DFT results

S phase (MgCuAl2), gold replacing copper (Au_Cu), 1 of 8 replaced; GGA-PBEsol; density of states within about 0.4 eV of the Fermi level 0.270 states/eV per atom
LuSc3Os8 (space group P3m1); PET-OMat-S (machine-learned potential); volume 17.0 Å³/atom
rhombohedral MgMnO3 (space group R-3), neutral lithium interstitial defect (Li_i), supercell of 40 atoms; HSE06 (remark: doubtful: the run may have ended in a false, metastable or unconverged electronic or spin state); theoretical widest gap near the Fermi level 1.391 eV; theoretical gap between filled and empty levels 1.022 eV; largest spin moment on one atom 2.970 μB
tetragonal NaZnAs (space group P4/nmm); GGA-PBEsol; volume 19.9 Å³/atom
rhombohedral GeSb2Se4 (space group R3m), neutral selenium on the germanium site (Se_Ge), supercell of 28 atoms; vdW-DF; theoretical gap between filled and empty levels 0.138 eV
monoclinic W2S3Se (space group Pm), two-dimensional (2D) nanosheet, 1 monolayer; HSE06@PBE (remark: doubtful); ionization energy 5.92 eV
trigonal CaFCl (space group P3m1), two-dimensional (2D) nanosheet, 1 monolayer; GLLB-SC; mean electron effective mass 0.84 m_e
orthorhombic Nb2WVO8 (space group Cmm2), (010)-oriented surface, 3.4 Å thick layer; revPBE (remark: not the ground state); net magnetic moment 0.16 μB/atom
monoclinic Cs4NF (space group C2/m); WC (remark: doubtful); density of states within about 0.2 eV of the Fermi level 0.423 states/eV per atom
GaAlN2 (space group P3m1), Cd substituting for Al (site 1 of 2), 1 in 8; LDA (remark: doubtful); net spin moment of the cell 0.369 μB; largest spin moment on one atom 0.110 μB
Cu3NbSe4 (space group P-42m), Ta substituting for Nb, under -3% of biaxial strain in the (001) plane (on the ordered crystal's own axes), 1 in 4; GGA-PBEsol; lattice constant a 5.426 Å; lattice constant c 5.679 Å; mean distance from the doped site to its 10 nearest neighbours 2.635 Å; change in volume per atom 0.086 %
rhombohedral Pb5S3Se2 (space group R-3m), (11-20)-oriented surface, 8.5 Å thick layer; GGA-PBEsol; theoretical band gap 1.16 eV
Co3Ru (space group Pm-3m); PET-OMat-S (machine-learned potential); formation energy 0.17 eV/atom
trigonal CaMg2Sb2 (space group P-3m1), (10-11)-oriented surface, 10.6 Å thick layer; HSE06; electron affinity 3.66 eV
trigonal Cd3ZnSe4 (space group P3m1), (11-20)-oriented surface, 6.3 Å thick layer; LDA (remark: doubtful: it includes the strain energy of another functional's geometry); surface energy 0.40 J/m2
monoclinic PtPdTe4 (space group P21/c), (001)-oriented surface, 6.6 Å thick layer; r²SCAN; ionization energy 4.92 eV